Calculations on the Mg_{Hf}–C_{O} pair in baddeleyite-type hafnia (charge 0, spin 1, on the O site with 3 Hf at a mean 2.08 Å, about C1 symmetry, nucleus: Hf with 6 O at 2.09 to 2.18 Å and 1 C at 2.34 Å, 2.34 Å from the atom with the most spin) with DD-PBE0 on HSE06 geometries (remark: the ground state is unsure; the isotropic part lacks core polarization) yield an isotropic ¹⁷⁷Hf hyperfine coupling a of 52.2 MHz and an axial ¹⁷⁷Hf hyperfine coupling b (A∥ = a + 2b) of 5.06 MHz.